Computed values

| formula | space group | system | method | remark | result |
|---|---|---|---|---|---|
| Ag | Fm-3m | carbon in an interstitial position (C$_\text{i}$) | PBEsol + defect scattering theory | - | dρ_0/dc (c → 0) 9.71 μΩ cm per at.% |
| surface reaction MoCl$_{4}$(ads) + Zn(ads) → MoCl$_{3}$(ads) + ZnCl(ads) on Mo(110) | - | - | harmonic transition-state theory on rev-vdW-DF2 | this method missed its lab check on barriers; only an estimate, as no saddle converged | lg(k$_{f}$/s⁻¹) at 200 °C, site-normalised, unit coverages 4.2; lg(k$_{f}$/s⁻¹) at 300 °C, site-normalised, unit coverages 5.9; lg(k$_{f}$/s⁻¹) at 400 °C, site-normalised, unit coverages 7.1; log₁₀(k_−1/s⁻¹), reverse step, per site with θ = 1 for each reacting adsorbate, T = 300 °C 13.1 |
| the gas-phase reaction SiH2(NMe2)2 → SiH(NMe2) + HNMe2 | - | - | CCSD(T)//PBE0-D3(BJ) | not checked against measurements | 298 K reaction enthalpy 206.2 kJ mol⁻¹ |
| interstitial Rh in a-SiCN:H with 39 at.% H | - | in charge state +1, E$_{F}$ = (E$_{VBM}$ + E$_{CBM}$)/2, averaged over the most favourable site per cell | PBEsol on r2SCAN geometries | not checked against measurements; the glass is a bond-switching model; the glass settled further in some cells | solution energy relative to bulk Rh 1.88 eV; solution energy relative to a free Rh atom -4.79 eV |
| ZnInGaO$_{4}$ | R3m | antimony-for-zinc substitution (Sb$_\text{Zn}$), ordered host, defect charge +1, defect density 1E20/cm³, carrier scattering of phonons omitted, direction-averaged | HSE06 (partly with r2SCAN force constants) + T-matrix and Boltzmann transport | the same calculation in r2SCAN missed its lab check on dopants that give free carriers; the defect's scattering is probably a little low; the real, disordered material conducts heat much less well | LTC at room temperature with a 20 nm boundary MFP 4.68 W m⁻¹ K⁻¹; LTC at room temperature with a 100 nm boundary MFP 6.78 W m⁻¹ K⁻¹; LTC at room temperature with a 1000 nm boundary MFP 9.05 W m⁻¹ K⁻¹ |
| breakup of surface-bound I2 into 2 adsorbed I on NbSi$_{2}$(10-12) terminated by Si | - | - | harmonic transition-state theory on rev-vdW-DF2 | this method missed its lab check on barriers; the saddle is mainly another motion than the bond's breaking | log10 of the forward rate coefficient in s⁻¹ at 200 °C 11.8; log10 of the forward rate coefficient in s⁻¹ at 300 °C 11.8; log10 of the forward rate coefficient in s⁻¹ at 400 °C 11.9; log₁₀(k_−1/s⁻¹), reverse step, per site with θ = 1 for each reacting adsorbate, T = 300 °C -11.0; log₁₀ of the surface reaction probability per collision from the gas phase at 300 °C 0.0 |
| SiClN(CH$_{3}$)$_{2}$ adsorbed on the Si-terminated (112) surface of tetragonal MoSi$_{2}$ | - | - | optB88-vdW//rev-vdW-DF2 | the same calculation in rev-vdW-DF2 missed its lab check | ΔE$_{form}$ against gas-phase CH$_{4}$, NH$_{3}$, SiH$_{4}$, HCl and H$_{2}$ -0.53 eV |
| gas-phase reaction MoH2Cp2 + cyclo[OSiH2OSiH2OSiH2] → MoH(OSiH2OSiH2OSiH3)Cp2 | - | second reactant: a molecular model of a siloxane ring of three Si; surface modeled: silica | transition-state theory with Eckart tunneling on ωB97M-V//ωB97X-D3(BJ) | not checked against measurements; part of the path wasn't followed, so the barrier may be higher | decadic logarithm of the fraction of reactive collisions in the infinite-pressure limit at 100 °C -33.7; decadic logarithm of the fraction of reactive collisions in the infinite-pressure limit at 200 °C -27.7; decadic logarithm of the fraction of reactive collisions in the infinite-pressure limit at 300 °C -23.8; decadic logarithm of the fraction of reactive collisions in the infinite-pressure limit at 400 °C -21.1 |
| amorphous InGaZnO_x (In/Ga/Zn molar ratio 1/1/2) | - | O atom (bonded to 2 In, 1 Ga and 1 Zn at 2.03 to 2.19 Å), quenched sample no. 3, free of defects | LAK on r2SCAN geometries | such values missed their lab check; a learned potential made the glass | electric quadrupole coupling constant C_Q of the O-17 nucleus 3.13 MHz |
| gas-phase EI fragmentation NiPr$_{2}$ + e⁻ → [(CH$_{3}$)$_{2}$CHNC(CH$_{3}$)$_{2}$]⁺ + H + 2e⁻ | - | parent molecule: diisopropylaminyl radical | CCSD(T)//ωB97X-D3(BJ) | not checked against measurements | thermodynamic threshold energy at 0 K 9.41 eV |
| the gas-phase reaction SF4 → SF3 + F | - | - | a collision-limit estimate on r2SCAN-D4//PBE0-D3(BJ) | not checked against measurements | upper-bound log10 k(p→∞) at 200 °C, with k in s⁻¹ -24.2; upper-bound log10 k(p→∞) at 300 °C, with k in s⁻¹ -16.8; upper-bound log10 k(p→∞) at 400 °C, with k in s⁻¹ -11.6 |
| a shorted capacitor of tetragonal (P4mm) BaTiO3 (001) between SrO-ended SrRuO3(001) electrodes | - | 17 cation planes thick, ending in TiO2, cubic perovskite SrRuO3 strained to fit the film, abrupt single-domain model, with Hf in place of all the outermost cations at its top interface | PBEsol with a finer k-mesh on r2SCAN+rVV10 geometries | not checked against measurements | energy difference between polarization states (up minus down) 0.03 J/m2 |